Calculated properties

With GGA-PBEsol, we obtain for CdZn3O4 (space group #156) a calculated energy separation between the highest filled and lowest empty states of 0.097 eV.
With PET-MAD-S 1.6 (machine-learned potential), we obtain for Cu2In2STe3 (space group #5) a GH of 20.40 GPa, an aggregate Young's modulus Y (VRH) of 54.10 GPa and a max. Γ phonon freq. (computed cell) of 276.9 cm-1.
With PBE0@PBE, we obtain for the (10-11) surface of ilmenite NaSbO3 (space group R-3) (18.0 Å film) a VBM depth below vacuum of 8.09 eV.
Calculations on In9Al2GaN12 (space group #157) with PET-OMat-S (machine-learned potential) yield a mean atomic volume of 14.8 A^3/atom.
With r²SCAN, we obtain for ZrNbO4 (space group #115) (remark: doubtful) a density of states N(E) averaged over approximately EF ± 0.4 eV of 0.502 states/eV per atom.
With PBE+D3(BJ), we obtain for Mo3S4Se2 (space group #8) a formation energy per atom of -0.90 eV atom⁻¹.
Calculations on Li2TaNbO6 (space group #5) with optB88-vdW yield a mean atomic volume of 12.1 A^3/atom.
With optB86b-vdW, we obtain for Cu3Au-type MnPt3(111) (11.2 Å thick film) a workfunction of 5.44 eV.
With RPBE, we obtain for 2H-cuprous aluminate(11-20) (space group #194) (7.1 Å thick film) a VBM depth below vacuum of 4.41 eV.
Calculations on InGaAlP3(010) (space group #8) (6.0 Å thick film) with GGA-PBE yield a mean nearest-neighbor separation of 2.391 Å, a distance between the top and bottom atomic planes of the slab of 4.546 Å and a shortest interatomic contact of 2.334 Å.
Measurements on Co (phase not stated) find a saturation moment per atom of 1.72 μB (saturation, low temperature). Calculations on dhcp cobalt (space group #194) with r²SCAN yield a net spin moment of 1.79 μB per atom.
With LDA, we obtain for Hg4ZnTe5(100) (space group #44) (9.0 Å thick film) an electron affinity of 4.29 eV.
Calculations on an O-for-N substitution (O_{N}) (site 2 of 2) in δ-molybdenum mononitride (space group #186) (sublattice concentration 1/16) with GGA-PBE yield a cell length a of 5.740 Å, a lattice parameter c of 5.688 Å, a doped-site bond distance d_avg, averaged over the 6 nearest neighbours of 2.246 Å and a ΔV/V (per-atom volumes) of 0.203 %.
Calculations on nickel(110) (3.7 Å thick film) with GGA-PBEsol yield a density of states N(E) averaged over approximately EF ± 0.2 eV of 1.862 states/eV per atom, a spin polarization around the Fermi energy of -81.76 % and a highest spin moment of any atom of 0.790 μB.
With PET-OMat-S (machine-learned potential), we obtain for a neutral Ga interstitial (Ga_{i}) in GaBBi2 (space group #156) (36-atom cell, chemical potentials of the pure elements) a defect formation enthalpy ΔHf of 0.93 eV.
With r²SCAN, we obtain for a Sb-for-vanadium substitution (Sb_{V}) (next to 6 N) in RuVCN (space group #156) (sublattice concentration 1/8) a substitution energy of 7.44 eV.